Computed values

monoclinic Al2Te2ClI (space group Cm), Si_Al defect (next to 1 Cl), 1 in every 12 substituted by PET-OMat-S+D3(BJ) (machine-learned potential) → energy of substitution 1.82 eV
AcFBrI, S substituting for F in a sheet, 1 in 9 by r2SCAN+rVV10 (remark: doubtful: it includes the strain energy of another functional's geometry) → energy of substitution 5.86 eV
tetragonal Zn4PdCa2Si3 (space group P-4m2), Ga_Zn defect (site 3 of 3), 1 in every 12 substituted by HSE06 → energy of substitution -0.36 eV
orthorhombic Al2NiSr (space group Cmcm), Sn_Al defect, 1 in every 16 substituted by r2SCAN → energy of substitution -0.14 eV
monoclinic Al5AgCoRu3 (space group Cm), Ir_Ru defect (next to 1 Ag, 7 Al, 2 Co and 4 Ru), 1 in every 9 substituted by PET-OMat-S (machine-learned potential) → energy of substitution -0.43 eV
orthorhombic AlYGeO5 (space group Pbam), F_O defect (next to 2 Ge), 1 in every 20 substituted by LDA (remark: doubtful: it includes the strain energy of another functional's geometry) → energy of substitution 1.71 eV
M'-type TaYO4, Sr_Y defect, 1 in every 4 substituted by AM05 (remark: doubtful: it includes the strain energy of another functional's geometry) → energy of substitution 4.31 eV
trigonal TiZrHfTe6 (space group P3m1), Y_Hf defect, 1 in every 4 substituted by rVV10 → energy of substitution -0.85 eV
tetragonal Ti2CuTe4 (space group I41/amd), Ag_Cu defect, 1 in every 4 substituted by r2SCAN → energy of substitution 0.27 eV
Mn5Si3-type Zr5Si3 (space group P63/mcm), Bi_Zr defect (8-fold site), 1 in every 20 substituted by MS-PBEl (remark: doubtful: it includes the strain energy of another functional's geometry) → energy of substitution 3.05 eV
trigonal Hf3S3Se2Te (space group P3m1), As_Te defect, 1 in every 4 substituted by TM (remark: doubtful: it includes the strain energy of another functional's geometry) → energy of substitution 0.91 eV
phenacite-type Ge3N4, Ni_Ge defect, 1 in every 18 substituted by PBEsol (remark: doubtful: the cell isn't fully relaxed) → energy of substitution 3.94 eV